Simulation summary

Compound; Space group; System; Method; Remark; E_surf [J m-2]; experiment
Al4PAsSb2; Cm; (010) surface, 8.3 Å film; DFT (PBEsol); -; 0.6; -
B2 ScAg; Pm-3m; (110) surface, 9.7 Å film; DFT (PBE); -; 1.1; -
rock-salt GaN; -; (001)-oriented surface, 12.7 Å film; PBEsol+D3; doubtful: it includes the strain energy of another functional's geometry; 1.4; -
bcc Ta; -; (110)-oriented surface, 11.6 Å film; DFT (r2SCAN); -; 2.5; Ta (bcc, Im-3m): mean surface energy 2.9 J/m² (best value, extrapolated to 0 K)